{"formula": "Ga8RhSe7", "sg": "C2/m", "case": "dopants close together", "xc": "r2SCAN+D3(BJ)", "energy change ΔE on forming the pair from isolated defects [eV]": -1.361}
{"formula": "Cd3Zn13Au2Se12Te6", "sg": "Cm", "case": "intermediate pair", "xc": "MACE-MPA-0 (machine-learned potential)", "energy change ΔE on forming the pair from isolated defects [eV]": 0.009}
{"formula": "Ru2Al11Pb", "sg": "P1", "case": "two solute atoms far from each other", "xc": "r2SCAN+SOC", "remark": "doubtful: it includes the strain energy of another functional's geometry", "energy change ΔE on forming the pair from isolated defects [eV]": -0.197}
{"formula": "Bi6S11I", "sg": "C2/m", "case": "close pair", "xc": "PBEsol+D3(BJ)", "remark": "doubtful: it includes the strain energy of another functional's geometry", "energy change ΔE on forming the pair from isolated defects [eV]": -0.838}
{"formula": "Ta4PdIr11", "sg": "Amm2", "case": "dopants close together", "xc": "r2SCAN meta-GGA", "remark": "doubtful", "energy change ΔE on forming the pair from isolated defects [eV]": -0.026}
{"formula": "Y4Zn2Ge2AsN7", "sg": "Cm", "case": "dopants close together", "xc": "DFT-LDA", "remark": "doubtful: it includes the strain energy of another functional's geometry", "energy change ΔE on forming the pair from isolated defects [eV]": 3.967}
{"formula": "Ti7PtC5", "sg": "Cm", "case": "dopants close together", "xc": "PET-OMat-S (machine-learned potential)", "energy change ΔE on forming the pair from isolated defects [eV]": 0.946}
{"formula": "Mg7ReC12", "sg": "C2/m", "case": "dopants close together", "xc": "DFT (PBEsol)", "energy change ΔE on forming the pair from isolated defects [eV]": -0.705}
{"formula": "Ta9Zn2Pd25", "sg": "Cm", "case": "close pair", "xc": "r2SCAN+SOC", "remark": "doubtful: it includes the strain energy of another functional's geometry", "energy change ΔE on forming the pair from isolated defects [eV]": 0.476}
{"formula": "Ag9Ga2Sn16", "sg": "Cm", "case": "two solute atoms far from each other", "xc": "PET-OMAD-S (machine-learned potential)", "remark": "doubtful: it relaxed to a cell whose proportions differ from the given one's by over 8%", "energy change ΔE on forming the pair from isolated defects [eV]": -0.037}
{"formula": "Ti9Ta2Pd16", "sg": "Fmm2", "case": "two solute atoms far from each other", "xc": "PET-OMat-S (machine-learned potential)", "energy change ΔE on forming the pair from isolated defects [eV]": 0.237}
{"formula": "Ta2Mo2SSe6I", "sg": "Pm", "case": "dopants close together", "xc": "HSE03", "remark": "doubtful: it includes the strain energy of another functional's geometry", "energy change ΔE on forming the pair from isolated defects [eV]": 0.225}